Calculated properties

Within MS-PBEl, the C(i)^{×} defect in Al7Ag2Ca3 (R-3m) (supercell of 48 atoms) is found to have a density of electronic states g(E) within roughly 0.4 eV on either side of the Fermi level of 0.353 states/eV per atom.
Si5C (Cm) was studied in GGA-PBEsol, where its density of electronic states g(E) within roughly 0.4 eV on either side of the Fermi level equals 0.088 states/eV per atom.
Within HSE, the (010) ordered Mg0.5Zn0.5S surface (Pnma) (3.7 Å thick) is found to have a mean nearest-neighbor separation of 2.278 Å and a shortest interatomic distance of 2.253 Å.
The (100) surface of Mg2C3 (C2/m) (14.0 Å film) was studied in HSE, where its mean nearest-neighbor separation equals 1.687 Å, its film thickness t from the outermost nuclear positions equals 13.67 Å and its shortest interatomic distance equals 1.314 Å.